First-principles data

| Crystal | System | Method | Remark | Harmonic wavenumber of the band's lowest mode [cm-1] | Harmonic wavenumber of the band's highest mode [cm-1] | Harmonic wavenumber (as seen by a field normal to the surface) [cm-1] | Harmonic wavenumber (as seen by a field parallel to the surface) [cm-1] |
|---|---|---|---|---|---|---|---|
| (101) surface of α-cristobalite SiO2 with 4.9 Q³ silanols/nm² | band of the Si-O stretch of OH bonded to Si (mixed with the bend of OH bonded to Si; motion of the slab's own bonds; 5 modes per cell) at the reacting site before the step O-H* + HfCl4 → O-HfCl3* + HCl, cell covering 1.6 square nanometres | r2SCAN+rVV10 | such values missed their lab check in r2SCAN+rVV10 | 889 | 953 | 925 | 911 |